DFT results

Within DFT (LDA), monoclinic CoGe (space group C2/m) (remark: doubtful: it includes the strain energy of another functional's geometry) is found to have a heat of formation of -0.2 eV/atom. GaAl6BAs8 (space group P3m1) was studied in DFT-PBE, where its heat of formation equals -0.3 eV/atom. Within PBE+D3(BJ), a sheet of TiSn2S6 (space group C2/m) (2 layers) is found to have a theoretical E_gap of 0.5 eV. As substituting for S (site 2 of 4) in WMo3S4Se4 (space group P3m1) (25% As) was studied in DFT-HSE06, where its theoretical largest energy gap near the Fermi level equals 0.467 eV and its theoretical electronic gap between occupied and empty levels equals 0.000 eV. Within DFT-PBE, the ordered TiSi0.5Ge0.5 (010) surface (space group C2/m) (7.3 Å slab) is found to have a surface formation energy of 1.6 J/m². The (110) surface of NiSi2 (space group Fm-3m) (11.4 Å film) was studied in DFT-PBE (remark: doubtful: it includes the strain energy of another functional's geometry), where its surface formation energy equals 1.0 J/m². Within r2SCAN+rVV10, a neutral Mo self-interstitial in MoTiS2Se2 (space group P3m1) (cell size N_atoms = 24) is found to have a DOS within ~0.4 eV of EF of 0.368 states/eV per atom. A thin film exposing the (11-20) face of ScBC (~7 Å thick, outermost Sc replaced by Y) was studied in DFT-HSE06 (remark: doubtful: this k-mesh is coarse for a metal), where its E_vac − EF equals 2.5 eV. A neutral Al-site vacancy (site 1 of 3) in Al5B2P7 (space group Cm) (28-atom cell, chemical potentials of the pure elements) was studied in PET-OMat-S (machine-learned potential), where its ΔEf equals 3.4 eV. Within DFT-PBE, the MoCo6Si6 (10-11) surface (space group P6/mmm) (3.7 Å slab) is found to have an average nearest-neighbor distance ⟨dNN⟩ of 2.232 Å, a z_max − z_min of the slab's atomic positions of 4.217 Å and a smallest interatomic separation of 2.159 Å. the InLi3 (100) surface (space group I4/mmm) (8.4 Å slab) was studied in DFT-r2SCAN, where its DOS within ~0.2 eV of EF equals 0.396 states/eV per atom. A (0001) slab of quartz (SiO2) (space group P3_221) (7.3 Å slab) was studied in MACE-MPA-0 (machine-learned potential), where its surface formation energy equals 2.2 J/m². Experiment gives SiO2 (quartz, P3121) a mean surface energy of 0.78 J/m² (powder).